DFT results

Task: estimate the HSE06 hybrid DFT result for C at the O position in periclase (MgO) (charge +3, spin 1/2, about Cs symmetry, nucleus: Mg with 5 O at 1.96 to 2.15 Å and 1 C at 2.19 Å, 2.19 Å from the atom with the most spin, mean of 2 alike) (remark: this charge is never the stable one; the sign means little, as η is near 1).
Answer: ²⁵Mg quadrupolar coupling constant CQ 2.31 MHz and quadrupolar asymmetry parameter ηQ 0.90

Task: estimate the PBEsol on HSE06 geometries result for the Mg-B pair (Mg(Si)–B(Si)) in α-quartz O2Si (charge 0, spin 1/2, about C1 symmetry, nucleus: Mg with 4 O at 1.82 to 2.25 Å, part of the defect, 2.12 Å from the atom with the most spin).
Answer: ²⁵Mg quadrupolar coupling constant CQ -23.7 MHz and net spin within the atom's Voronoi cell -0.002 electrons